| Crystal | Case | Theory | Remark | Nuclear quadrupole coupling constant of ¹¹B [MHz] | net spin within the atom's Voronoi cell [electrons] |
|---|---|---|---|---|---|
| c-BN | complex of oxygen replacing nitrogen and hydrogen in an interstitial position, charge +1, spin 1/2, about C3v symmetry, nucleus: B with 1 H at 1.22 Å and 3 N at 1.51 Å, 1.22 Å from the atom with the most spin | r2SCAN on HSE06 geometries | this charge is never the stable one | 0.11 | 0.265 |